Calculated properties

Fe_W in free-standing monolayer 2H-WS2
functional: r2SCAN+rVV10
ground-state charge for electron chemical potential at midgap: 0.00 e

I-exchanged Si(100)-(2×1):H (one H per dimer atom) with 3.4 H per nm² converted to I, removal of one surface atom as SiI2(g), 1.18 nm² slab cell
functional: HSE06//r2SCAN+rVV10
remark: not checked against measurements; an upper bound
energy of removal at the most favourable site found, using surface ligands where any are needed: 5.84 eV

bare α-Al2O3(0001), ordered monolayer of the phosphonic acid C11H23O3P (R-PO(OH)2 → RPO3H* + H*, R = undec-10-enyl, H* on a surface anion)
functional: rev-vdW-DF2
remark: this kind of calculation missed its lab check; at one density or more, protons moved, so the layer isn't quite the equation's product; at one density or more, includes a rearrangement of the surface
surface coverage that minimizes the energy per molecule (out of 2.56, 3.41 and 5.11): 2.56 molecules/nm²

LiF(100), reaction LiCl* → Li vacancy + LiCl(g) at a top Li atom (originally bonded to 5 F), 1.18 nm² slab cell
functional: RPBE//r2SCAN+rVV10
remark: not checked against measurements
energy cost of releasing the etch product from the surface into the gas phase: 2.49 eV

TiN (Fm-3m), under a constant hydrostatic tension of 2 GPa, in tension along [111], other stresses relaxed, stress and strain counted from the hydrostatic state
functional: RPBE
remark: past the first instability in r2SCAN
true tensile stress σ at ε = 30%: 84.9 GPa
true tensile stress σ at ε = 32.5%: 88.1 GPa
true tensile stress σ at ε = 35%: 90.5 GPa
true tensile stress σ at ε = 37.5%: 92.2 GPa
true tensile stress σ at ε = 40%: 93.3 GPa
true tensile stress σ at ε = 42.5%: 93.7 GPa

wurtzite gallium mononitride (No. 186), W(i), total magnetization (μB): 1 for q = +5, 0 for q = +4
functional: HSE06
remark: an unsure charge correction; such barriers missed their lab check, and real ones can be far lower
electron capture barrier from Marcus theory (initial charge state +5): 1.82 eV
hole capture barrier E_b (classical, CCD, initial charge state q = +4): 0.04 eV
Marcus barrier for hole capture in charge state +4: 0.04 eV

Mo2CoB2 (No. 71), structure optimized with r2SCAN, axes chosen so that c > b > a
functional: LAK + Boltzmann transport with a constant mean free path
remark: the same calculation in r2SCAN missed its lab check
weak-field ordinary Hall coefficient at 295 K with the magnetic field along the a axis: 0.597 ×10⁻¹⁰ m³/C
ordinary Hall coefficient for B ∥ b and ω_cτ ≪ 1 at 295 K (R_H < 0 for electrons): -0.184 ×10⁻¹⁰ m³/C
ordinary part of the weak-field Hall coefficient at 295 K for H//c (R_H < 0 if electron-like): 1.84 ×10⁻¹⁰ m³/C
directionally averaged low-field Hall coefficient R_0 at T = 295 K: 0.750 ×10⁻¹⁰ m³/C

first intermediate in the aqueous cleavage of the Si-O bond of SiF2-O in the ring SiF2O(SiH2O)3 (a cluster model of SiO2) by HF, 3 further explicit waters, etchant at 1 mol/L, associative path; at this point: adduct
functional: B3LYP-D4/C-PCM
d(Si–O) for the bond to the leaving group: 1.673 Å